Computed values

At the binary-encounter-Bethe (BEB) theory on G0W0 levels//ωB97X-D3(BJ) level, gaseous Co(C2Me2)(CO)2(NO) (name: (2-butyne)dicarbonyl(nitrosyl)cobalt) (remark: not checked against measurements; spin-contaminated) shows a 50 eV total electron ionisation (EI) cross-section of 20.7 Å², a 70 eV total electron ionisation (EI) cross-section of 22.9 Å², a 100 eV total electron ionisation (EI) cross-section of 23.3 Å², a 200 eV total electron ionisation (EI) cross-section of 20.0 Å², a 500 eV total electron ionisation (EI) cross-section of 12.6 Å² and a 1000 eV total electron ionisation (EI) cross-section of 7.87 Å².

According to binary-encounter-Bethe (BEB) theory on G0W0 levels//ωB97X-D3(BJ), gaseous Bi(vinyl) (name: vinylbismuth) (remark: not checked against measurements) has a 50 eV total electron ionisation (EI) cross-section of 10.7 Å², a 70 eV total electron ionisation (EI) cross-section of 10.6 Å², a 100 eV total electron ionisation (EI) cross-section of 9.82 Å², a 200 eV total electron ionisation (EI) cross-section of 7.26 Å², a 500 eV total electron ionisation (EI) cross-section of 4.04 Å² and a 1000 eV total electron ionisation (EI) cross-section of 2.40 Å².

At the binary-encounter-Bethe (BEB) theory on G0W0 levels//ωB97X-D3(BJ) level, gaseous Rh(EtCp)(CO)2 (name: dicarbonyl(ethylcyclopentadienyl)rhodium) (remark: not checked against measurements) shows a 50 eV total electron ionisation (EI) cross-section of 28.0 Å², a 70 eV total electron ionisation (EI) cross-section of 29.8 Å², a 100 eV total electron ionisation (EI) cross-section of 29.4 Å², a 200 eV total electron ionisation (EI) cross-section of 23.8 Å², a 500 eV total electron ionisation (EI) cross-section of 14.2 Å² and a 1000 eV total electron ionisation (EI) cross-section of 8.69 Å².

At the binary-encounter-Bethe (BEB) theory on G0W0 levels//ωB97X-D3(BJ) level, gaseous WBr2 (name: tungsten dibromide) (remark: not checked against measurements) shows a 50 eV total electron ionisation (EI) cross-section of 14.7 Å², a 70 eV total electron ionisation (EI) cross-section of 14.7 Å², a 100 eV total electron ionisation (EI) cross-section of 13.7 Å², a 200 eV total electron ionisation (EI) cross-section of 10.3 Å², a 500 eV total electron ionisation (EI) cross-section of 5.81 Å² and a 1000 eV total electron ionisation (EI) cross-section of 3.46 Å².

According to binary-encounter-Bethe (BEB) theory on Hartree-Fock orbitals with an ωB97M-V threshold, gaseous Fe(CO)3(py) (name: tricarbonyl(pyridine)iron) (remark: not checked against measurements) has a 50 eV total electron ionisation (EI) cross-section of 19.2 Å², a 70 eV total electron ionisation (EI) cross-section of 21.4 Å², a 100 eV total electron ionisation (EI) cross-section of 21.7 Å², a 200 eV total electron ionisation (EI) cross-section of 18.5 Å², a 500 eV total electron ionisation (EI) cross-section of 11.5 Å² and a 1000 eV total electron ionisation (EI) cross-section of 7.19 Å².

At the binary-encounter-Bethe (BEB) theory on G0W0 levels//ωB97X-D3(BJ) level, gaseous TiCpBr (name: bromo(cyclopentadienyl)titanium) (remark: not checked against measurements) shows a 50 eV total electron ionisation (EI) cross-section of 19.6 Å², a 70 eV total electron ionisation (EI) cross-section of 20.3 Å², a 100 eV total electron ionisation (EI) cross-section of 19.5 Å², a 200 eV total electron ionisation (EI) cross-section of 15.2 Å², a 500 eV total electron ionisation (EI) cross-section of 8.85 Å² and a 1000 eV total electron ionisation (EI) cross-section of 5.35 Å².

According to binary-encounter-Bethe (BEB) theory on G0W0 levels//ωB97X-D3(BJ), gaseous TaH3 (name: tantalum trihydride) (remark: not checked against measurements) has a 50 eV total electron ionisation (EI) cross-section of 7.65 Å², a 70 eV total electron ionisation (EI) cross-section of 7.60 Å², a 100 eV total electron ionisation (EI) cross-section of 7.06 Å², a 200 eV total electron ionisation (EI) cross-section of 5.29 Å², a 500 eV total electron ionisation (EI) cross-section of 2.99 Å² and a 1000 eV total electron ionisation (EI) cross-section of 1.79 Å².

At the binary-encounter-Bethe (BEB) theory on G0W0 levels//ωB97X-D3(BJ) level, gaseous TaF(OH) (name: fluoro(hydroxo)tantalum) (remark: not checked against measurements; a ground state's spin is unsure) shows a 50 eV total electron ionisation (EI) cross-section of 8.57 Å², a 70 eV total electron ionisation (EI) cross-section of 9.05 Å², a 100 eV total electron ionisation (EI) cross-section of 8.91 Å², a 200 eV total electron ionisation (EI) cross-section of 7.32 Å², a 500 eV total electron ionisation (EI) cross-section of 4.47 Å² and a 1000 eV total electron ionisation (EI) cross-section of 2.75 Å².

According to binary-encounter-Bethe (BEB) theory on G0W0 levels//ωB97X-D3(BJ), gaseous MgH(NEtMe) (name: (ethylmethylamido)hydridomagnesium) (remark: not checked against measurements) has a 50 eV total electron ionisation (EI) cross-section of 14.7 Å², a 70 eV total electron ionisation (EI) cross-section of 15.1 Å², a 100 eV total electron ionisation (EI) cross-section of 14.4 Å², a 200 eV total electron ionisation (EI) cross-section of 11.1 Å², a 500 eV total electron ionisation (EI) cross-section of 6.38 Å² and a 1000 eV total electron ionisation (EI) cross-section of 3.83 Å².

At the binary-encounter-Bethe (BEB) theory on G0W0 levels//ωB97X-D3(BJ) level, gaseous Si(NH2)(OMe)2 (name: amidodimethoxosilicon) (remark: not checked against measurements) shows a 50 eV total electron ionisation (EI) cross-section of 14.3 Å², a 70 eV total electron ionisation (EI) cross-section of 15.4 Å², a 100 eV total electron ionisation (EI) cross-section of 15.2 Å², a 200 eV total electron ionisation (EI) cross-section of 12.3 Å², a 500 eV total electron ionisation (EI) cross-section of 7.33 Å² and a 1000 eV total electron ionisation (EI) cross-section of 4.47 Å².

At the binary-encounter-Bethe (BEB) theory on G0W0 levels//ωB97X-D3(BJ) level, gaseous Ru(PMe3) (name: (trimethylphosphine)ruthenium) (remark: not checked against measurements) shows a 50 eV total electron ionisation (EI) cross-section of 23.4 Å², a 70 eV total electron ionisation (EI) cross-section of 23.8 Å², a 100 eV total electron ionisation (EI) cross-section of 22.5 Å², a 200 eV total electron ionisation (EI) cross-section of 17.3 Å², a 500 eV total electron ionisation (EI) cross-section of 9.93 Å² and a 1000 eV total electron ionisation (EI) cross-section of 5.97 Å².

According to binary-encounter-Bethe (BEB) theory on Hartree-Fock orbitals with an ωB97M-V threshold, gaseous SbH2(NiPr2) (name: (diisopropylamido)dihydridoantimony) (remark: not checked against measurements) has a 50 eV total electron ionisation (EI) cross-section of 22.3 Å², a 70 eV total electron ionisation (EI) cross-section of 23.4 Å², a 100 eV total electron ionisation (EI) cross-section of 22.5 Å², a 200 eV total electron ionisation (EI) cross-section of 17.6 Å², a 500 eV total electron ionisation (EI) cross-section of 10.2 Å² and a 1000 eV total electron ionisation (EI) cross-section of 6.12 Å².

According to binary-encounter-Bethe (BEB) theory on G0W0 levels//ωB97X-D3(BJ), gaseous Si(OEt) (name: ethoxosilicon) (remark: not checked against measurements) has a 50 eV total electron ionisation (EI) cross-section of 10.8 Å², a 70 eV total electron ionisation (EI) cross-section of 11.2 Å², a 100 eV total electron ionisation (EI) cross-section of 10.8 Å², a 200 eV total electron ionisation (EI) cross-section of 8.42 Å², a 500 eV total electron ionisation (EI) cross-section of 4.89 Å² and a 1000 eV total electron ionisation (EI) cross-section of 2.95 Å².

At the binary-encounter-Bethe (BEB) theory on Hartree-Fock orbitals with an ωB97M-V threshold level, gaseous V(vinyl)4 (name: tetravinylvanadium) (remark: not checked against measurements) shows a 50 eV total electron ionisation (EI) cross-section of 22.1 Å², a 70 eV total electron ionisation (EI) cross-section of 23.2 Å², a 100 eV total electron ionisation (EI) cross-section of 22.6 Å², a 200 eV total electron ionisation (EI) cross-section of 17.9 Å², a 500 eV total electron ionisation (EI) cross-section of 10.6 Å² and a 1000 eV total electron ionisation (EI) cross-section of 6.41 Å².

According to binary-encounter-Bethe (BEB) theory on G0W0 levels//ωB97X-D3(BJ), gaseous W(CO)2(PH3) (name: dicarbonyl(phosphine)tungsten) (remark: not checked against measurements) has a 50 eV total electron ionisation (EI) cross-section of 18.9 Å², a 70 eV total electron ionisation (EI) cross-section of 19.6 Å², a 100 eV total electron ionisation (EI) cross-section of 18.8 Å², a 200 eV total electron ionisation (EI) cross-section of 14.8 Å², a 500 eV total electron ionisation (EI) cross-section of 8.67 Å² and a 1000 eV total electron ionisation (EI) cross-section of 5.25 Å².

According to binary-encounter-Bethe (BEB) theory on G0W0 levels//ωB97X-D3(BJ), gaseous As(vinyl)2 (name: divinylarsenic) (remark: not checked against measurements) has a 50 eV total electron ionisation (EI) cross-section of 14.5 Å², a 70 eV total electron ionisation (EI) cross-section of 14.9 Å², a 100 eV total electron ionisation (EI) cross-section of 14.1 Å², a 200 eV total electron ionisation (EI) cross-section of 10.7 Å², a 500 eV total electron ionisation (EI) cross-section of 6.12 Å² and a 1000 eV total electron ionisation (EI) cross-section of 3.66 Å².

At the binary-encounter-Bethe (BEB) theory on G0W0 levels//ωB97X-D3(BJ) level, gaseous Ta(OMe)4 (name: tetramethoxotantalum) (remark: not checked against measurements) shows a 50 eV total electron ionisation (EI) cross-section of 23.3 Å², a 70 eV total electron ionisation (EI) cross-section of 25.0 Å², a 100 eV total electron ionisation (EI) cross-section of 24.8 Å², a 200 eV total electron ionisation (EI) cross-section of 20.2 Å², a 500 eV total electron ionisation (EI) cross-section of 12.1 Å² and a 1000 eV total electron ionisation (EI) cross-section of 7.42 Å².

At the binary-encounter-Bethe (BEB) theory on G0W0 levels//ωB97X-D3(BJ) level, gaseous ZrCp(NMe2) (name: (cyclopentadienyl)(dimethylamido)zirconium) (remark: not checked against measurements) shows a 50 eV total electron ionisation (EI) cross-section of 27.3 Å², a 70 eV total electron ionisation (EI) cross-section of 28.1 Å², a 100 eV total electron ionisation (EI) cross-section of 26.8 Å², a 200 eV total electron ionisation (EI) cross-section of 20.8 Å², a 500 eV total electron ionisation (EI) cross-section of 12.0 Å² and a 1000 eV total electron ionisation (EI) cross-section of 7.21 Å².

At the binary-encounter-Bethe (BEB) theory on G0W0 levels//ωB97X-D3(BJ) level, gaseous Si(OtBu) (name: (tert-butoxo)silicon) (remark: not checked against measurements) shows a 50 eV total electron ionisation (EI) cross-section of 16.2 Å², a 70 eV total electron ionisation (EI) cross-section of 16.9 Å², a 100 eV total electron ionisation (EI) cross-section of 16.3 Å², a 200 eV total electron ionisation (EI) cross-section of 12.7 Å², a 500 eV total electron ionisation (EI) cross-section of 7.40 Å² and a 1000 eV total electron ionisation (EI) cross-section of 4.47 Å².

At the binary-encounter-Bethe (BEB) theory on Hartree-Fock orbitals with an ωB97M-V threshold level, gaseous LaH(iPr)2 (name: hydridodiisopropyllanthanum) (remark: not checked against measurements) shows a 50 eV total electron ionisation (EI) cross-section of 22.5 Å², a 70 eV total electron ionisation (EI) cross-section of 23.3 Å², a 100 eV total electron ionisation (EI) cross-section of 22.3 Å², a 200 eV total electron ionisation (EI) cross-section of 17.3 Å², a 500 eV total electron ionisation (EI) cross-section of 9.93 Å² and a 1000 eV total electron ionisation (EI) cross-section of 5.97 Å².

At the binary-encounter-Bethe (BEB) theory on G0W0 levels//ωB97X-D3(BJ) level, gaseous InMe(SH) (name: methyl(sulfanyl)indium) (remark: not checked against measurements) shows a 50 eV total electron ionisation (EI) cross-section of 12.2 Å², a 70 eV total electron ionisation (EI) cross-section of 12.5 Å², a 100 eV total electron ionisation (EI) cross-section of 11.9 Å², a 200 eV total electron ionisation (EI) cross-section of 9.27 Å², a 500 eV total electron ionisation (EI) cross-section of 5.46 Å² and a 1000 eV total electron ionisation (EI) cross-section of 3.33 Å².

According to binary-encounter-Bethe (BEB) theory on G0W0 levels//ωB97X-D3(BJ), gaseous Nb(NtBu)Br (name: bromo(tert-butylimido)niobium) (remark: not checked against measurements) has a 50 eV total electron ionisation (EI) cross-section of 24.0 Å², a 70 eV total electron ionisation (EI) cross-section of 24.7 Å², a 100 eV total electron ionisation (EI) cross-section of 23.6 Å², a 200 eV total electron ionisation (EI) cross-section of 18.2 Å², a 500 eV total electron ionisation (EI) cross-section of 10.5 Å² and a 1000 eV total electron ionisation (EI) cross-section of 6.31 Å².

At the binary-encounter-Bethe (BEB) theory on G0W0 levels//ωB97X-D3(BJ) level, gaseous In(OiPr)2 (name: diisopropoxoindium) (remark: not checked against measurements) shows a 50 eV total electron ionisation (EI) cross-section of 24.1 Å², a 70 eV total electron ionisation (EI) cross-section of 25.8 Å², a 100 eV total electron ionisation (EI) cross-section of 25.4 Å², a 200 eV total electron ionisation (EI) cross-section of 20.6 Å², a 500 eV total electron ionisation (EI) cross-section of 12.4 Å² and a 1000 eV total electron ionisation (EI) cross-section of 7.60 Å².

At the binary-encounter-Bethe (BEB) theory on G0W0 levels//ωB97X-D3(BJ) level, gaseous Mo(C2Me2)(CO)4 (name: (2-butyne)tetracarbonylmolybdenum) (remark: not checked against measurements) shows a 50 eV total electron ionisation (EI) cross-section of 26.4 Å², a 70 eV total electron ionisation (EI) cross-section of 28.4 Å², a 100 eV total electron ionisation (EI) cross-section of 28.1 Å², a 200 eV total electron ionisation (EI) cross-section of 23.0 Å², a 500 eV total electron ionisation (EI) cross-section of 13.8 Å² and a 1000 eV total electron ionisation (EI) cross-section of 8.47 Å².